## Ir3Si5 (P2_1/c, monoclinic), antimony-on-silicon substitution, site 4e at 0.45 0.22 0.31, in the growth that favours it most
r²SCAN with HSE06 band edges results
remark: further charges may be stable
E_form (EF at midgap): 1.24 eV

## Ba1.5Sr0.5SiO4 (Pnma), random alloy
r2SCAN results
volume: 15.5 Å³ per atom

## RbZr2P3O12 (R-3c, rhombohedral), rubidium monovacancy
r²SCAN with HSE06 band edges results
remark: further charges may be stable
unpaired electron count at charge 0: 1
unpaired electron count at charge -1: 0.00

## IrSr3O6(11-20) (R-3, rhombohedral), top layer SrO (out of SrO2), then SrO2, 2 O, 2 Ir, 2 O, SrO2, SrO2 and 2 Sr, from the bulk band edges
HSE06 results
ionisation energy: 5.19 eV

## ordered Hg0.5Cd0.5Te (P-4m2, tetragonal), tellurium antisite on the cadmium site, in the growth that favours it most
r²SCAN+rVV10 with HSE06 band edges results
remark: further charges may be stable
E_form (EF at midgap): 1.36 eV

## matlockite-type PrOCl(0 0 1), top layer Cl, then Pr, from the bulk band edges
r2SCAN results
remark: 4f levels left out
electron affinity (EA): 2.34 eV

## zincblende Si0.5Ge0.5, complex formed by interstitial hydrogen and an antimony-on-silicon substitution, an ordered alloy
HSE06 results
remark: Sb_Si–H_i can rearrange into a lower defect; shallow levels aren't counted
highest charge state in which the defect is stable: 2 e

## ordered Mg0.75Hg0.25S (P-43m, cubic), interstitial hydrogen, in the growth that favours it most
r²SCAN with HSE06 band edges results
remark: further charges may be stable
E_form (EF at midgap): 1.04 eV